Re3P [C2/m, monoclinic] was studied in GGA-PBE, where its bulk modulus B equals 261 GPa.

Within HSE06 hybrid DFT, CsRb2Au3Bi2 [R-3m] is found to have a computed minimum direct band gap of 1.55 eV.

SrTiSiO5 [C2/c, monoclinic] was studied in HSE06 hybrid DFT, where its computed band-gap energy equals 4.52 eV.

Within r²SCAN+U, K4MnCl6 [Im-3m, cubic] is found to have a volume of 31.9 A^3/atom.

Within an optimally tuned hybrid with spin-orbit coupling, LiSrSb [Pnma, orthorhombic] is found to have a computed band-gap energy of 1.22 eV.

Sn16ICl8F55 [Pm, monoclinic] was studied in r²SCAN+rVV10, where its volume equals 16.9 A^3/atom.

CaCd(CO3)2 [R-3, rhombohedral] was studied in r2SCAN meta-GGA, where its volume equals 11.9 A^3/atom.

LuY(BO3)2 [P2_1/c, monoclinic] was studied in GGA-PBE, where its net spin moment equals 0.00 Bohr magnetons per atom.

CuAl2-type Mn2B was studied in r2SCAN meta-GGA, where its stabilisation energy of non-collinear magnetic order with respect to the lowest-energy collinear order equals 87.8 meV per magnetic atom, its energy lowering due to spin noncollinearity with the structure frozen equals 79.1 meV per magnetic atom, its noncoplanar energy gain ΔE vs. the lowest collinear or coplanar spin arrangement equals 0.0 meV per magnetic atom, its energy lowering from the trial's own spin structure to the most stable one found, whether collinear or non-collinear equals 87.8 meV per magnetic atom, its spin-spin angle θij of the nearest noncollinear pair equals 90 degrees and its net magnetic moment per magnetic atom with unconstrained spin directions equals 0.00 Bohr magnetons.

Within r²SCAN+U, K2CuFeF6 [Fm-3m] is found to have an enthalpy of formation of -2.56 eV/atom.

NaCrTc2O6 [R3, rhombohedral] was studied in r²SCAN+U, where its enthalpy of formation equals -1.90 eV/atom.

Within HSE06 hybrid DFT, K2S2O7 [Imm2, orthorhombic] is found to have a computed minimum direct band gap of 7.09 eV.

Within r2SCAN meta-GGA, Mn2RhPt2 [I4/mmm, tetragonal] is found to have a maximum local moment m_max of 3.87 Bohr magnetons, a saturation magnetization of 0.00 T, a spin polarization ratio at the Fermi energy (absolute value) of 0.0 % and a magnetic energy difference ΔE = E_other − EFM (lowest-energy other order) of -190 meV per magnetic atom.

Within r2SCAN meta-GGA, Zr4CoAl2 [Cmmm, orthorhombic] is found to have a maximum local moment m_max of 1.64 Bohr magnetons, a saturation magnetization of 0.11 T, a spin polarization ratio at the Fermi energy (absolute value) of 12 % and a magnetic energy difference ΔE = E_other − EFM (lowest-energy other order) of 2 meV per magnetic atom.

Mn4Ni2In [P4/mmm, tetragonal] was studied in r2SCAN meta-GGA, where its net spin moment equals 0.00 Bohr magnetons per atom.

Within r²SCAN+rVV10, AgVP2Se6 [P1, triclinic] is found to have a computed minimum direct band gap of 0.64 eV.